At the r2SCAN on r2SCAN+rVV10 geometries level, a Zn atom (in C2H5Zn; bonded to C, and to 3 N of the surface) of the adsorbed product of the step N-H* + ZnEt2 → N-ZnEt* + C2H6 on fully NH-covered TiN(111), with NH on the N sites that continue the bulk lattice (surface coverage 1.08 nm⁻²) (remark: an idealized termination; the product may have lower forms) shows a ground-state Bader charge of Zn of 0.96 e.
According to harmonic transition-state theory on rev-vdW-DF2, the reaction SiF* → F* + Si* on Si-terminated tetragonal WSi2(112) precovered with 16.9 Si per nm² (1.24 nm² cell) (remark: this method missed its lab check on clean surfaces' barriers; the surface itself rearranges; the layer rearranges into a lower form than its reference; the layer has a lower arrangement that the search missed; counts from the reactant's rearranged layer) has a log₁₀ of the forward rate constant kf (s⁻¹) at 200 °C of -2.5, a log₁₀ of the forward rate constant kf (s⁻¹) at 300 °C of 0.2 and a log₁₀ of the forward rate constant kf (s⁻¹) at 400 °C of 2.1.
At the HSE06 level, Pd_C in diamond (C) (net spin moment: 1 μB for charge +1, 2 μB for charge 0) (remark: the spin is unsure; such values missed their lab check) shows a PL band width W(0 K) for electron capture by the +1 state of 0.18 eV and an emission linewidth at 0 K for hole capture by the 0 charge state of 0.22 eV.
According to RPBE, RhAl (space group #221) (stretched along [110], otherwise unconstrained) has a Cauchy stress at 1% tensile strain of 2.50 GPa, a Cauchy stress at 2.5% tensile strain of 6.07 GPa, a Cauchy stress at 5% tensile strain of 11.4 GPa and a Cauchy stress at 7.5% tensile strain of 16.0 GPa.
At the HSE06 on r2SCAN geometries level, a Ga atom (with a share of the trapped electrons; neighbours O at 1.84, 1.84 and 1.87 Å; nearest metal Ga at 2.39 Å; 1.76 Å from the defect) at an O vacancy with one H 2.2 Å away (charge -1; as H on metal; the missing O was bonded to 2 Ga and 1 Zn; the metals nearest to the vacant site are Ga at 1.6 Å, Ga at 1.7 Å, Zn at 2.4 Å, Ga at 3.0 Å and Ga at 3.1 Å) in amorphous Ga-Zn oxide (Ga:Zn = 5:1) (remark: such values missed their lab check; a learned potential made the glass; metals trap two of the electrons) shows a ⁷¹Ga NMR quadrupolar coupling parameter C_Q of -13.3 MHz and an EFG asymmetry parameter η of 0.63.
At the PBEsol ΔSCF on r2SCAN+rVV10 geometries level, an F atom (in FN; bonded to N, and to Mg of the surface) of reacted NF3 (split into FN (on Mg and O) and 2 × F (on Mg)) on pristine MgO (100) facet (surface coverage 0.71 nm⁻²) (remark: not checked against measurements; other products may be lower; less sure, as electrons probably drifted into a level that the hole pulls down) shows a F 1s core-level shift (CLS) from the line of F bound to N in gas-phase NF3 of -5.30 eV.
At the DD-r2SCAN level, interstitial Mo in zinc-blende GaAs (space group F-43m) (net spin 1 μB at charge +1 and 0 μB at charge 0) (remark: such barriers missed their lab check, and real ones can be far lower) shows a classical thermal barrier for electron capture from the 1D configuration-coordinate model, starting charge state +1 of 0.24 eV, a Marcus barrier height for electron trapping at the defect with charge +1 of 0.17 eV and a Marcus barrier for hole capture in charge state 0 of 0.69 eV.
At the r2SCAN with HSE06 band edges level, P_Ta in LiNbO3-type LiTaO3 (remark: the host's gap is unsure) shows a (0/2-) defect level above the top of the valence band of 4.37 eV and a (0/2-) defect level below the bottom of the conduction band of 1.07 eV.